DFT results

formula  space group  system  experiment  functional  magnetic moment [μB per atom]
KLaCr2O6  P4/mmm  -  -  HSE06 hybrid DFT  0.40
La2FeAlO6  P4/mmm  -  -  PBE+U  0.49
ordered CrSe0.5Te0.5  Amm2  -  -  RPBE  0.00
FeMn2CSn  P4/mmm  at 8 GPa  -  r2SCAN meta-GGA  1.58
Li2Co3Ni3C2  P-4m2  -  -  DFT (PBEsol)  0.12
MgSn2CoO4  Pm  -  -  optB88-vdW  0.00
ZrVS4  P-6m2  +1% biaxial strain in the (0001) plane, other dimensions held  -  HSE03  0.18
Fe  I4/mmm  +2% biaxial strain in the (001) plane  Fe (bct, I4/mmm): saturation moment per atom 2.2 μB (40 K, 0.8 nm film on MgO(001), Au capped, polarised neutron reflection)  DFT (PBE)  0.00